According to MACE-MPA-0 (machine-learned potential), trigonal Li₂CrO₂ (P-3m1, No. 164) (remark: not the ground state) has a minimum optical phonon frequency ω_min at the Γ point (imaginary modes negative) of 84.49 cm^-1.
At the SCAN+rVV10 level, triclinic Al₃GaO₄ (P1, No. 1) (ε_[001] = -2.4%, uniaxial) shows a mean atomic volume of 14.5 Å3/atom.
According to DFT (PBEsol), hexagonal Ba₂AgCuAs₂ (P-6m2, No. 187) has a minimum optical phonon frequency ω_min at the Γ point (imaginary modes negative) of 69.03 cm^-1.
At the DFT (r2SCAN) level, cubic MgSiF₆ (Fm-3m, No. 225) shows a mean atomic volume of 12.2 Å3/atom.
According to DFT (LDA), monoclinic Lu₂TaNbSe₈ (P2, No. 3) (remark: doubtful: the gap is so narrow that the bands may be inverted) has an orientationally averaged effective hole mass (harmonic average) of 0.269 m_e.
According to DFT (PBEsol), rhombohedral Gd₂Ru₃Pt (R-3m, No. 166) has a density ρ of 12.79 g cm⁻³, a mean nearest-neighbor separation of 2.776 Å, a lattice parameter along the a axis of 5.209 Å, a c-axis length of 13.47 Å and an avg. NN distance at the Gd site (16 neighbors) of 3.147 Å.
At the r²SCAN+D4 level, monoclinic Ba₄P₂FBr (P2/m, No. 10) shows a formation energy per atom of -2.03 eV atom⁻¹.
At the r²SCAN+D3(BJ)-ATM level, HfSe2 (P21/c) shows a formation energy per atom of -1.41 eV atom⁻¹.
According to DFT (r2SCAN), orthorhombic LiMg₂Hf₃Ir₆ (Immm, No. 71) has a density ρ of 15.38 g cm⁻³, a mean nearest-neighbor separation of 2.719 Å, a lattice parameter along the a axis of 4.462 Å, a unit-cell parameter b of 6.309 Å, a c-axis length of 13.37 Å and an avg. NN distance at the Li site (14 neighbors) of 2.904 Å.
At the DFT (r2SCAN) level, orthorhombic Mg₄Te₃Se (Amm2, No. 38) shows a minimum optical phonon frequency ω_min at the Γ point (imaginary modes negative) of 16.83 cm^-1, a mean clamped-ion dielectric constant of 4.628 and a long-wavelength refractive index n_∞ averaged over polarisation directions of 2.151.
At the DFT (PBEsol) level, tetragonal CoNi₅ (P4/mmm, No. 123) (under uniaxial strain of +1.6% in the [110] direction, other dimensions fixed) (remark: without LO-TO splitting) shows an ω_max(Γ) of 290 cm^-1.
At the SOGGA11 level, rhombohedral BaSr₂W₂O₉ (R3m, No. 160) shows a mean clamped-ion dielectric constant of 4.552, a long-wavelength refractive index n_∞ averaged over polarisation directions of 2.134 and a n_e − n_o of -0.130.
According to hybrid DFT (HSE06), rhombohedral MgCaO₂ (R-3m, No. 166) (biaxially strained by -2.4% in the (0001) plane) has a computed minimum direct band gap of 6.304 eV.
At the r²SCAN+rVV10 level, Sn2Pb2STe2Se (Pm) shows an orientationally averaged effective hole mass (harmonic average) of 0.673 m_e.
At the r²SCAN0 level, BiVO4 (C2/m) shows a computed minimum direct band gap of 4.852 eV.
According to RS-DDH, rhombohedral FrOsF₆ (R-3m, No. 166) has a net magnetization of 0.38 Bohr magnetons per atom.
At the hybrid DFT (HSE06) level, Sc7InN8 (Cmmm) shows a computed electronic band gap of 1.49 eV.
According to DFT (PBEsol), MgAu5 (P-62m) has a density ρ of 16.43 g cm⁻³, a mean nearest-neighbor separation of 2.869 Å, a lattice parameter along the a axis of 4.987 Å, a c-axis length of 4.736 Å and an avg. NN distance at the Au site (12 neighbors) of 2.887 Å.
According to PET-OMat-S (machine-learned potential), rhombohedral Pd₂AgB (R3m, No. 160) (remark: without LO-TO splitting) has an ω_max(Γ) of 483 cm^-1.
In the lab, FeSi2 (β-lebeauite, Cmce) shows a formation enthalpy of -19.4 kcal/mol (298 K). At the DFT (LDA) level, tetragonal FeSi₂ (P4₂/mnm, No. 136) (remark: doubtful: it includes the strain energy of another functional's geometry) shows a formation energy per atom of -0.18 eV atom⁻¹.
According to SOGGA, Ca2Ga3 (Immm) has a formation energy per atom of -0.44 eV atom⁻¹.
At the DFT (LDA) level, rhombohedral Ba₂BN₂Br (R-3m, No. 166) (in the unit cell of Ba₂BN₂Cl) shows a computed electronic band gap of 2.26 eV.
At the hybrid DFT (HSE06) level, orthorhombic CaLaPdZn₂ (Imm2, No. 44) shows a computed electronic band gap of 0.00 eV.
According to DFT (r2SCAN), orthorhombic La₂MnCoSi₆ (Amm2, No. 38) (biaxially strained by -1.5% in the (001) plane) has a lattice parameter along the a axis of 5.839 Å, a unit-cell parameter b of 5.822 Å, a c-axis length of 9.852 Å, a density ρ of 5.555 g cm⁻³, a mean nearest-neighbor separation of 2.419 Å and a d_min(Si–first shell) of 2.260 Å.